Crystal & Case & Theory & Remark & Result \\
\hline
polar orthorhombic (Pca21) Hf0.5Zr0.5O2 with Sr on 6.25% of the cation sites and Ta on 12.5% of the cation sites & stress-free, one quasi-random Hf13Zr13Ta4Sr2O64 cell & r2SCAN+rVV10 & - & volume per cation site 33.93 Å³; mean polar displacement of the anions from their fluorite sites 0.257 Å \\
B3-type AlN with cation-site occupancies of 4.17% In and 4.17% Y & fully relaxed Al44In2Y2N48 supercell, one special quasi-random structure & r2SCAN+rVV10 & - & volume per cation site 21.68 Å³ \\
cation-codoped polar orthorhombic ZrO2 containing La (12.5% of cation sites) and Mo (6.25% of cation sites) & stress-free, single Zr26La4Mo2O64 special quasirandom structure, collective polarization reversal through the nonpolar tetragonal intermediate & r2SCAN+rVV10 & the tetragonal structure is distorted & volume per cation site (at the transition state) 35.77 Å³; theoretical band gap (at the transition state) 2.27 eV \\
polar o-Hf0.5Zr0.5O2 with 3.12% of the cations replaced by Ba and 1.56% of the O sites left vacant as compensation & 0% biaxially strained (001) film, disorder represented by a single Zr16Hf15BaO63 SQS, concerted polarization flip along the tetragonal pathway & r2SCAN+rVV10 & the tetragonal structure is no minimum here, so the path may pass by others & volume per cation site (at the transition state) 33.94 Å³; theoretical band gap (at the transition state) 4.29 eV \\
cation-codoped polar orthorhombic HfO2 containing Y (12.5% of cation sites) and Mo (6.25% of cation sites) & stress-free, single Hf26Y4Mo2O64 special quasirandom structure, collective polarization reversal through the nonpolar tetragonal intermediate & r2SCAN+rVV10 & - & volume per cation site (at the transition state) 34.10 Å³; theoretical band gap (at the transition state) 2.21 eV \\
tetragonal (P42/nmc) Hf0.5Zr0.5O2 with Tm on 12.5% of the cation sites and compensating vacancies on 3.12% of the O sites & stress-free, one quasi-random Hf14Zr14Tm4O62 cell & r2SCAN+rVV10 & - & volume per cation site 33.44 Å³ \\
zinc blende Al0.67Sc0.33N with C on 2.08% of the anion sites and O on 2.08% of the anion sites & fully relaxed Al32Sc16CN46O supercell, one special quasi-random structure & r2SCAN+rVV10 & - & volume per cation site 23.29 Å³ \\
wz-ZnS with a cation-site Mg concentration of 41.7% & stress-free, single Zn28Mg20S48 special quasirandom structure, collective polarization reversal through the hexagonal-BN-like intermediate & r2SCAN+rVV10 & - & volume per cation site (at the transition state) 39.95 Å³; c/a ratio (at the transition state) 1.351; theoretical band gap (at the transition state) 2.16 eV \\
Ti-doped polar orthorhombic Hf0.5Zr0.5O2 (Pca2₁) with Ti on 12.5% of cation sites & (111) layer under equibiaxial strain of 0%, one Hf14Zr14Ti4O64 special quasi-random cell, domain-wall-free switching through Pbcm with oxygen displaced across the cation layers & r2SCAN+rVV10 & - & volume per cation site (at the transition state) 32.37 Å³; theoretical band gap (at the transition state) 3.42 eV \\
cation-codoped polar orthorhombic ZrO2 containing Sr (6.25% of cation sites) and Ta (12.5% of cation sites) & stress-free, single Zr26Ta4Sr2O64 special quasirandom structure, collective polarization reversal through the nonpolar tetragonal intermediate & r2SCAN+rVV10 & the tetragonal structure is distorted & volume per cation site (at the transition state) 34.28 Å³; theoretical band gap (at the transition state) 4.08 eV \\
La/Cl co-substituted polar orthorhombic ZrO2, La at 6.25% of the cation sublattice and Cl at 3.12% of the anion sublattice & fully relaxed Zr30La2O62Cl2 supercell, one special quasi-random structure & r2SCAN+rVV10 & - & volume per cation site 35.19 Å³; mean polar displacement of the anions from their fluorite sites 0.304 Å \\
wz-GaN with a cation-site Cr concentration of 8.33% & fully relaxed Ga44Cr4N48 supercell, one special quasi-random structure & r2SCAN+rVV10 & - & volume per cation site 22.70 Å³; c/a ratio 1.625; mean internal parameter u 0.3770; net spin moment of the cell (from a start with parallel spins) 12 μB \\
rocksalt-structured ZnO with substitutional Al (4.17% of cation sites) and charge-compensating cation vacancies (2.08% of cation sites) & fully relaxed Zn45Al2O48 supercell, one special quasi-random structure & r2SCAN+rVV10 & - & volume per cation site 19.08 Å³ \\
(Na, Y)-codoped w-ZnO with Na on 16.7% and Y on 16.7% of cation sites & stress-free, single Zn32Na8Y8O48 special quasirandom structure, lowest-barrier path found without constraints for polarization reversal in 48 formula units & r2SCAN+rVV10 & - & volume per cation site (at the transition state) 25.61 Å³; c/a ratio (at the transition state) 1.422; theoretical band gap (at the transition state) 1.54 eV \\
cation-codoped polar orthorhombic Hf0.5Zr0.5O2 containing Y (6.25% of cation sites) and W (3.12% of cation sites) & stress-free, one SQS (Zr15Hf14Y2WO64), homogeneous switching, polar layers become spacers and spacers become polar & r2SCAN+rVV10 & - & volume per cation site (at the transition state) 33.96 Å³; theoretical band gap (at the transition state) 3.23 eV \\
(Zn, Ti)-codoped w-AlN with Zn on 8.33% and Ti on 8.33% of cation sites & (0001)-oriented film at -1% biaxial strain, single Al40Zn4Ti4N48 special quasirandom structure, lowest unconstrained polarization-switching path found for 48 formula units & r2SCAN+rVV10 & - & volume per cation site (at the transition state) 21.40 Å³; c/a ratio (at the transition state) 1.650; theoretical band gap (at the transition state) 1.86 eV \\
layered hexagonal (held flat) ZnO with S on 4.17% of the anion sites & stress-free, Zn48O46S2 cell & r2SCAN+rVV10 & - & volume per cation site 23.00 Å³; c/a ratio 1.320 \\
Al,Y-codoped polar orthorhombic (Pca2_1) HfO2 with Al on 3.12% and Y on 3.12% of the cation sites and compensating vacancies on 1.56% of the O sites & 0 GPa, one Hf30AlYO63 quasirandom supercell, spatially uniform +P to −P switching, cross-plane oxygen motion through Pbcm & r2SCAN+rVV10 & - & volume per cation site (at the transition state) 32.51 Å³; theoretical band gap (at the transition state) 4.14 eV \\
monoclinic (P21/c) ZrO2 with Al on 12.5% of the cation sites and compensating vacancies on 3.12% of the O sites & clamped to the polar phase's (001) plane at 0% biaxial strain, in its own lowest orientation, one quasi-random Zr28Al4O62 cell & r2SCAN+rVV10 & - & volume per cation site 34.17 Å³; mean in-plane stress (positive if tensile) 1.6 GPa \\
polar o-HfO2 with 6.25% of the cations replaced by Ca and 3.12% of the O sites left vacant as compensation & +2% biaxially strained (001) film, disorder represented by a single Hf30Ca2O62 SQS, concerted polarization flip along the tetragonal pathway & r2SCAN+rVV10 & - & volume per cation site (at the transition state) 34.38 Å³; theoretical band gap (at the transition state) 4.39 eV \\
wurtzite AlN with Mg on 25% of the cation sites and Ta on 12.5% of the cation sites & (0001) film at -3% biaxial strain, one quasi-random Al30Mg12Ta6N48 cell, uniform polarization reversal through the layered hexagonal structure & r2SCAN+rVV10 & - & volume per cation site (at the transition state) 19.65 Å³; c/a ratio (at the transition state) 1.492; theoretical band gap (at the transition state) 1.01 eV \\
NaCl-type AlN with 4.17% Ga and 4.17% Lu substitution on the cation sublattice & fully relaxed Al44Ga2Lu2N48 supercell, one special quasi-random structure & r2SCAN+rVV10 & - & volume per cation site 17.01 Å³ \\
antipolar orthorhombic (Pbca) Hf0.5Zr0.5O2 with Si on 6.25% of the cation sites and Ce on 6.25% of the cation sites & stress-free, one quasi-random Hf14Zr14Si2Ce2O64 cell & r2SCAN+rVV10 & - & volume per cation site 33.55 Å³ \\
(Mg, Hf) co-doped layered hexagonal AlN with 16.7% Mg and 16.7% Hf on the cation sites, layers held flat & -1% biaxial strain relative to the wurtzite phase's (0001) plane, one Al32Mg8Hf8N48 SQS cell & r2SCAN+rVV10 & - & volume per cation site 20.29 Å³; c/a ratio 1.425; mean in-plane stress (positive if tensile) -32.5 GPa \\